formula; case; functional; remark; result
isolated slab of 5 cation layers cleaved from bulk α-Ga2O3 (corundum, R-3c) along the (11-20) plane; indices in the a, b, c = 5.0, 5.0, 13.4 Å setting, adsorbate-free; one-shot HSE06 on r2SCAN+rVV10 orbitals and geometries; "not checked against measurements; the k-mesh can miss a band edge"; E_vac − E_CBM(bulk) averaged over both faces 4.59 eV
the Σ15 (5-12)[11-2] symmetric tilt grain boundary in rock-salt MgO; -; GGA-PBEsol; not checked against measurements; work of separation 1.63 J m⁻²
reaction Al(CH3CH(CH2)CH3)3(g) + Ni(PF3)4(g) → NiAl(s) + 3 CH3C(CH2)CH3(g) + 4 PF3(g) + 3/2 H2(g); -; rev-vdW-DF2; this method missed its lab check, putting depositions too far uphill; "ΔE_rxn (electronic) 2.67 eV; free energy change of the reaction at 200 °C, 1 bar of each gas -2.71 eV; free energy change of the reaction at 300 °C, 1 bar of each gas -3.69 eV; free energy change of the reaction at 400 °C, 1 bar of each gas -4.65 eV"
gas-phase reaction SnH2(NMe3) → SnH2 + NMe3; -; ωB97M-V//PBE0-D3(BJ); not checked against measurements; "enthalpy of bond dissociation at 298 K 102.2 kJ/mol; reaction Gibbs energy, Δ_rG, at T = 298 K and p = 1 bar 59 kJ/mol; reaction Gibbs energy, Δ_rG, at T = 500 K and p = 1 bar 29 kJ/mol; reaction Gibbs energy, Δ_rG, at T = 700 K and p = 1 bar 1 kJ/mol"
F⁻-mediated splitting of Ge(SiH3)2(OH)-SiH3 (SiGe model cluster) at its Ge–Si bond under aqueous conditions; 1 M etchant, 3 more waters treated explicitly, associative channel; r2SCAN-D4/SMD//B3LYP-D4; "this method missed its lab check; the change with temperature is unreliable; ωB97M-V's barriers for Ge and SiGe are far above those from measured etch rates"; log10 of the Eyring rate constant per bond (s⁻¹) at 80 °C and 1 M etchant -9.6
HfO2 in the orthorhombic Pbcn structure with 6.25% Bi on the cation sublattice and 1.56% charge-compensating vacancies on the O sublattice; zero stress, one Hf30Bi2O63 special quasirandom structure (SQS); GGA-PBEsol; not checked against measurements; "min(a_pc, b_pc, c_pc) 4.970 angstrom; pseudocubic lattice parameter b_pc, with a_pc ≤ b_pc ≤ c_pc 5.188 angstrom; largest pseudocubic lattice parameter 5.632 angstrom"
orthorhombic (Pca2_1) Hf0.5Zr0.5O2(001) ferroelectric capacitor with Ti-terminated TiN(111) electrodes at zero bias; 8 cation planes thick, ordered alloy, rock-salt TiN strained to fit the film, abrupt single-domain model, polarization counted from cubic fluorite, with 1/6 O removed for each outermost cation at its top interface, polarized toward the top interface; TASK on r2SCAN+rVV10 geometries; "not checked against measurements; a band edge is near the Fermi level in r2SCAN+rVV10, so carriers may spill into the film; the reference film became distorted at an interface"; electron barrier shift ΔΦ_e at the upper interface (nonstoichiometric minus stoichiometric) -0.33 eV
non-crystalline SiO2 with 4.1 surface OH groups per square nanometer; "reaction Ru(chd)(CO)3 → Ru(chd)(CO)2* + CO (Ru(chd)(CO)3 = tricarbonyl(1,3-cyclohexadiene)ruthenium) at a full inhibitor layer of trimethoxy(propyl)silane (bound by Si(nPr)(OMe)3 + H* → SiC5H13O2* + CH4O; 2.8 per nm²), less one molecule per cell,, 10 Pa gas pressure, 1.45 nm² cell"; transition-state theory on r2SCAN+rVV10; "not checked against measurements; an unconfirmed saddle; one patch of a glass that a learned potential made; the separated products may be too high; the slab has a lower form; with estimated vibrations"; "common logarithm of the net per-site reaction rate in s⁻¹ at 150 °C, competition from other reactions ignored -12.3; common logarithm of the net per-site reaction rate in s⁻¹ at 250 °C, competition from other reactions ignored -10.3; common logarithm of the net per-site reaction rate in s⁻¹ at 350 °C, competition from other reactions ignored -8.9"